DFT results

chalcopyrite MgSiP2 (I-42d), gap: HSE06, wavelength: 589, thickness: 500 by r2SCAN with spin-orbit coupling, by independent particles and with the shift to HSE06's gap, where absorption reaches 1 per μm (remark: 0.89 eV above the gap) -> absorption onset (α = 1 μm⁻¹) with SOC 2.85 eV
BiCaClO<sub>2</sub> (No. 11), gap: G0W0, wavelength: 589, thickness: 500 by r2SCAN with spin-orbit coupling, by independent particles and with the shift to G0W0's gap, where absorption reaches 1 per μm (remark: by direct transitions alone, 0.32 eV above the indirect gap) -> absorption onset (α = 1 μm⁻¹) with SOC 5.44 eV
Ag<sub>2</sub>GeHgS<sub>2</sub>Se<sub>2</sub> (No. 5), gap: HSE06, wavelength: 589, thickness: 500 by r2SCAN with spin-orbit coupling, by independent particles and with the shift to HSE06's gap, where absorption reaches 1 per μm -> absorption onset (α = 1 μm⁻¹) with SOC 1.17 eV